According to HSE06, Ni3Co4Ru in Pmm2 has an average DOS within approximately ±0.2 eV of the Fermi level of 0.379 states/eV per atom, an electron spin polarization in an energy window around EF of -21.80 % and a maximum atom-resolved spin moment of 2.128 Bohr magnetons.
At the HISS+SOC level, the (110) surface plane of chalcopyrite AlGaAs2 (10.0 Å thick film) (remark: doubtful: it includes the strain energy of another functional's geometry) shows a surface energy per unit area of 0.84 J/m2.
According to HSE06, the (100) surface plane of Zn2Cu4Y in I4/mmm (12.7 Å thick film) has an electron work function of 4.01 eV.
According to SevenNet-l3i5 (machine-learned potential), MoHfSi in Pnma has a volume per atom of 16.7 Å^3/atom.